1. iodine substituted for one titanium atom lying 1.3 Å beneath the aluminum-terminated (110) surface of gamma TiAl, 4-atom reference cell for Miller indices, I off its nominal site in the optimized geometry: rev-vdW-DF2 (remark: this method missed its lab check on pure metals; metastable, as the impurity lies lower away from the site) substitution energy (I taken from gaseous HI minus ½ H2, Ti returned to solid Ti) 0.51 eV, segregation energy (from the like site 4.2 Å deep, negative if this site is favored) -2.13 eV
2. the gas-phase reaction MnCp(CO)2(CNMe) → MnCp(CO)(CNMe) + CO, CNMe: methyl isocyanide: a collision-limit estimate on CCSD(T)//PBE0-D3(BJ) (remark: not checked against measurements) log10 of an upper bound on the high-pressure rate constant in s⁻¹ (200 °C) -3.9, log10 of an upper bound on the high-pressure rate constant in s⁻¹ (300 °C) 0.2, log10 of an upper bound on the high-pressure rate constant in s⁻¹ (400 °C) 3.1
3. clean α-Al<sub>2</sub>O<sub>3</sub>(0001) slab, surface Al atom (bonded to 3 O, and to Cl of the adsorbate; 0.2 Å above the adsorbate-free surface's top heavy atom; one of 2 alike) beside intact adsorbed SiH2Cl2, adsorbed at a surface density of 0.73 × 10¹⁴ per cm²: r2SCAN ΔSCF on r2SCAN+rVV10 geometries (remark: its lab check passed, but had no case like this; at best metastable, as a reacted form is lower) core-level Al 2p3/2 binding-energy shift (relative to the substrate's own line) 0.22 eV, initial-state part of the Al 2p3/2 shift (relative to the substrate's own line) -0.12 eV, final-state (screening) part of the Al 2p3/2 shift (relative to the substrate's own line) 0.34 eV
4. Si(100)-(2×1):Cl with one Cl per dimer atom, reaction SnCl4 → SnCl3* + Cl* (opening one of the surface's Si-Si bonds), supercell area 1.18 nm², p<sub>gas</sub> = 10 Pa: transition-state theory on r2SCAN+rVV10 (remark: this method missed its lab check on sticking probabilities; a lower path may exist; its electronic state is in doubt) Arrhenius activation energy of the reaction from the adsorbed state (250 °C) 2.32 eV, log10 of the prefactor of the reaction from the adsorbed state in s⁻¹ (250 °C) 12.7, log10 of the rate constant of the reaction from the adsorbed state in s⁻¹ (250 °C) -9.6, log10 of the reverse rate constant in s⁻¹ (250 °C) 6.4, log10 of the forward rate per site in s⁻¹, ignoring the reverse reaction (250 °C) -19.4
5. W(CO)<sub>2</sub> + N<sub>2</sub> dissociation channel of the isolated W(CO)<sub>2</sub>(N<sub>2</sub>) molecule: CCSD(T)//ωB97X-D3(BJ) (remark: not checked against measurements; some of this molecule's thresholds have a large triples correction) bond dissociation energy at 0 K 1.33 eV
6. H_i defect in amorphous In-Ga oxide, cation ratio In:Ga = 1:2, Δμ = 0 relative to ½H<sub>2</sub>, E<sub>F</sub> = CBM, sample 2 with 180 atoms: DD-PBE0 (remark: a learned potential made the glass; not checked against measurements) formation energy at the most stable site (charge +1) -0.36 eV, formation energy at the most stable site (charge -1, counting only the hydride at -1) 0.32 eV, formation energy at the most stable site (charge -1, as a hydroxyl beside two trapped electrons) -0.59 eV
7. alpha-quartz SiO<sub>2</sub>, Si-site Mg paired with Si-site Sn (Mg<sub>Si</sub>–Sn<sub>Si</sub>), net spin moment: 1 μB for charge -1, 0 μB for charge -2, metastable defect configuration for charge -2: DD-r2SCAN (remark: one vibration describes it poorly; such barriers missed their lab check, and real ones can be far lower) Marcus capture barrier (electron capture at charge -1) 2.22 eV, Marcus capture barrier (hole capture at charge -2) 2.00 eV
8. the aqueous cleavage of the Si-Si bond of SiH2(OH)-SiH3 (a cluster model of silicon) by HF, 3 further explicit waters, etchant at 1 mol/L, associative path: ωB97M-V/C-PCM//B3LYP-D4 (remark: this method missed its lab check; the change with temperature is unreliable) log10 of the Eyring rate per bond in s⁻¹ (80 °C, 1 mol/L of etchant) -2.1
9. the first transition state in the aqueous cleavage of the In-O bond of In(OH)2(H2O)-OSn(OH)3 (a cluster model of an oxide of In, Ga, Zn or Sn, such as IGZO or ITO) by oxalic acid, 3 further explicit waters, etchant at 1 mol/L, a path on which the metal first binds the new group; at this point: In-O forms: B3LYP-D4/C-PCM In-O distance (bond to the leaving group) 2.175 Å, magnitude of the imaginary frequency 91 cm-1, In-O distance (forming bond) 2.836 Å, angle between the forming bond and the bond to the leaving group 117 degrees
10. the gas-phase dissociative electron attachment e⁻ + MoMeF5 → MoMeF4⁻ + F: B2GP-PLYP-D3(BJ)//ωB97X-D3(BJ) (remark: not checked against measurements) thermochemical threshold energy at 0 K 0.46 eV
11. gaseous AgCl(PH3)⁻, doublet, anion of: chloro(phosphine)silver: ωB97X-D3(BJ) Hirshfeld charge on the Ag atom -0.08 e, Hirshfeld charge on the Cl atom -0.60 e, Hirshfeld charge on the phosphine ligand -0.32 e, Hirshfeld spin population on the Ag atom 0.44, Hirshfeld spin population on the Cl atom 0.04, Hirshfeld spin population on the phosphine ligand 0.52
12. reaction Al(CH3CH(CH2)CH3)3(g) + Ni(PF3)4(g) → NiAl(s) + 3 CH3C(CH2)CH3(g) + 4 PF3(g) + 3/2 H2(g): ωB97M-V with measured sublimation enthalpies and rev-vdW-DF2's formation energy of the solid (remark: this method missed its lab check) reaction enthalpy at 298 K 1.79 eV
13. La/F co-substituted tetragonal ZrO<sub>2</sub> of space group P42/nmc, with La on 3.12% of cation sites and F on 1.56% of anion sites, stress-free, Zr<sub>31</sub>LaO<sub>63</sub>F SQS supercell, one configuration: DFT-HSE06 (remark: not checked against measurements) calculated band gap (counting any defect levels) 5.68 eV
14. ordered In<sub>0.75</sub>Al<sub>0.25</sub>As (No. 215), As-site N (N<sub>As</sub>), atomically ordered alloy: DD-RSH-CAM only stable charge 0.00 e
15. α-PbO<sub>2</sub>-type (TiO<sub>2</sub>)_16 cell with 2 × La_Ti and 1 × V_O, lowest in energy of the arrangements tried, cell shape and volume relaxed, space group P1: HSE06 on r2SCAN+rVV10 geometries (remark: not checked against measurements; the α-PbO2-type cell is partly reconstructed; the α-PbO2-type cell's phonons weren't tested) calculated band gap 4.17 eV
16. amorphous InGaZnO4 of low density (4.75 g/cm³), O atom (neighbours Ga at 1.82 Å (which has 4 O), Zn at 1.92 Å (4 O), In at 2.05 Å (5 O)), defect-free, quenched sample 3, 1 eV broadening, energy scale calibrated to ZnO's measured peak: r2SCAN with half a core hole (remark: not checked against measurements; a learned potential made the glass) peak cross-section of the O K-edge absorption (1st of 3 peaks) 1.15 Mb, peak cross-section of the O K-edge absorption (2nd of 3 peaks) 0.51 Mb, peak cross-section of the O K-edge absorption (3rd of 3 peaks) 0.55 Mb
17. hafnium ad-atom on a single freestanding sheet of 2H-phase WS<sub>2</sub>: DFT-HSE06 (remark: the same atoms are lower as another defect; such sites, shapes and spins missed their lab check) net spin moment (charge +2) 2 μB, distance from the Hf atom to its nearest neighbour, S (charge +2) 2.45 Å, height of the Hf atom above the sheet's outer atomic plane (charge +2) 1.60 Å, Bader charge of the Hf atom (charge +2) 1.55 e, net spin moment (charge +1) 3 μB, distance from the Hf atom to its nearest neighbour, S (charge +1) 2.53 Å
18. free pair of neutral arsenic and tungsten atoms, lowest state identified, negative values mean the tungsten end is negative: scalar-relativistic r2SCAN dipole moment (0.8 Å apart) -0.26 D, dipole moment (0.9 Å apart) -0.22 D, dipole moment (1 Å apart) -0.15 D, dipole moment (1.1 Å apart) -0.07 D, dipole moment (1.2 Å apart) -1.17 D, dipole moment (1.3 Å apart) -1.37 D
19. gas-phase dissociative ionization e⁻ + Co(NH2)(chd) → Co(NH2)⁺ + chd + 2 e⁻, chd: 1,3-cyclohexadiene: ωB97M-V//ωB97X-D3(BJ) (remark: not checked against measurements; a ground state's spin is unsure) thermochemical threshold energy at 0 K 9.03 eV
20. Σ5 (310) twin boundary in B20 CoSi: DFT-r2SCAN (remark: not checked against measurements) grain boundary energy 1.227 J/m², excess volume per area 0.27 Å
21. CH3NH adsorbed on W(110): optB88-vdW//rev-vdW-DF2 (remark: the same calculation in rev-vdW-DF2 missed its lab check) formation energy (against CH4(g), NH3(g) and H2(g)) -0.48 eV
22. antipolar orthorhombic (Pbca) Hf0.5Zr0.5O2 with Sc on 6.25% of the cation sites and compensating vacancies on 1.56% of the O sites, clamped to the polar phase's (111) plane at +1% biaxial strain, in its own lowest orientation, one quasi-random Hf15Zr15Sc2O63 cell: DFT (LDA) (remark: not checked against measurements) shortest edge of the pseudocubic cell 4.994 Å, middle edge of the pseudocubic cell 5.053 Å, longest edge of the pseudocubic cell 5.201 Å
23. abstraction reaction GaF<sub>3</sub> + CH<sub>3</sub> → GaF<sub>2</sub> + CH<sub>3</sub>F in the gas phase: transition-state theory with Eckart tunneling on r2SCAN-D4//ωB97X-D3(BJ) log10 of the rate constant in cm³ molecule⁻¹ s⁻¹ (100 °C, high-pressure limit) -23.3, log10 of the rate constant in cm³ molecule⁻¹ s⁻¹ (200 °C, high-pressure limit) -20.9, log10 of the rate constant in cm³ molecule⁻¹ s⁻¹ (300 °C, high-pressure limit) -19.3, log10 of the rate constant in cm³ molecule⁻¹ s⁻¹ (400 °C, high-pressure limit) -18.2
24. monoclinic HfO<sub>2</sub> (No. 14), Hf-site Zr paired with an O vacancy (Zr<sub>Hf</sub>–V<sub>O</sub>), charge 0, on the O site with 4 Hf at 2.14 to 2.25 Å, atom: Zr with 6 O at 2.05 to 2.25 Å, part of the defect: r2SCAN ΔSCF (remark: such values missed their lab check, which had only other elements; less sure, as charge may have moved towards the hole) core-level Zr 3d binding-energy shift (relative to Zr on Hf's site at charge 0) -0.99 eV, final-state (screening) part of the Zr 3d shift (relative to Zr on Hf's site at charge 0) -0.53 eV